First-principles data

La₂SiBr₂ [#164]; HSE06+D3(BJ); mean electron mass 0.28 m_e
MgCd2Hg2Se5 [I-4m2]; HSE06 hybrid DFT; computed band gap 0.96 eV
AgCrP2S6 [P2/c]; r2SCAN+rVV10 (remark: not the ground state); net moment 0.30 μB/atom
HgCdMgSe₃ [#20]; r2SCAN meta-GGA; transverse speed of sound in a polycrystal 1.653 km/s; elastic Debye temperature 182.1 K
C₇Cl₅N [#7]; rVV10; shear modulus (Hill average) 4.71 GPa; Young's modulus (Hill average) 12.56 GPa; Poisson's ratio (Hill average) 0.334
C₂H₂Cl₄ [#14]; SevenNet-l3i5+D3(BJ) (machine-learned potential) (remark: without LO-TO splitting); top optical phonon 3125 cm-1
orthorhombic BaSiO₃, -2.4% biaxial strain in the (001) plane; PET-OMAD-S (machine-learned potential); energy relative to the unstrained cell 7.442 meV/atom; mean in-plane stress, positive in tension -3.154 GPa
WMnPbO₆ [#149]; HSE06 hybrid DFT; computed band gap 1.93 eV
AlInS₂Se [#36]; DFT-LDA (remark: doubtful: it includes the strain energy of another functional's geometry); energy of formation -0.88 eV/atom
BiGa₂Sr₂ [#65], +2% biaxial strain in the (001) plane; MACE-MPA-0 (machine-learned potential); volume 30.8 Å³/atom
AlNaSiSe₄ [#82], on the lattice of AgAlSiSe4; optB88-vdW; computed smallest direct gap 2.711 eV
AgV₂O₆ [#2], at 8 GPa; DFT (PBEsol); volume 10.7 Å³/atom
Al₄GaP₄As [#160]; GFN1-xTB (tight binding); volume 21.6 Å³/atom
LuZnPTe [R-3m]; r2SCAN+D3(BJ); volume 24.1 Å³/atom
Al₂In₄P₅As [#156], -0.8% biaxial strain in the (0001) plane; HSE06 hybrid DFT; computed smallest direct gap 1.571 eV; hole mass (harmonic mean over directions) 0.281 m_e; energy relative to the unstrained cell 1.538 meV/atom; mean in-plane stress, positive in tension -1.276 GPa
calcite-type GaBO3 [R-3c]; DFT-LDA; computed band gap 4.54 eV
Ni₃PtBa₂ [#166]; HSE06 hybrid DFT; lowest optical phonon at the zone centre (negative if imaginary) 62.16 cm⁻¹
Ir₄La₂GeSi₃ [#115], -3.6% biaxial strain in the (001) plane; PET-OMat-S (machine-learned potential); energy relative to the unstrained cell 35.83 meV/atom; mean in-plane stress, positive in tension -9.060 GPa
VNbY₂O₈ [#119], +1% biaxial strain in the (110) plane, other dimensions held; DFT (PBEsol); energy relative to the unstrained cell 2.407 meV/atom; mean in-plane stress, positive in tension 3.036 GPa
PbPt₆Ta [#123]; r2SCAN meta-GGA; bulk modulus 209 GPa
SiP2O6F2 [P-3], -0.75% biaxial strain in the (0001) plane; HSE06+D3 (remark: doubtful); hole mass (harmonic mean over directions) 2.639 m_e
21H-SiC [P3m1], +3% biaxial strain in the (0001) plane; r2SCAN meta-GGA; energy relative to the unstrained cell 33.70 meV/atom; mean in-plane stress, positive in tension 16.39 GPa
NiGe [#216]; BEEF-vdW; density of states within about 0.2 eV of the Fermi level 0.564 states/eV per atom; mean Fermi velocity 7.309 10⁵ m/s; energy relative to the P213 structure 407.0 meV/atom
Pb2HgS2Br2 [C2/m]; SCAN+rVV10; volume 29.8 Å³/atom